{"formula": "germanium adatom on a free-standing trigonal-prismatic (2H) MoS₂ monolayer", "xc": "HSE06 hybrid DFT", "remark": "such sites, shapes and spins missed their lab check", "height of the Ge atom above the outermost atomic plane (q = +1) [Å]": 1.89, "Bader charge of Ge for the defect in charge state +1 [e]": 0.72, "net magnetic moment from spin at q = 0 [μB]": 2, "shortest Ge–S bond length, charge state 0 [Å]": 2.30, "height of the Ge atom above the outermost atomic plane (q = 0) [Å]": 2.30, "Bader charge of Ge for the defect in charge state 0 [e]": 0.32}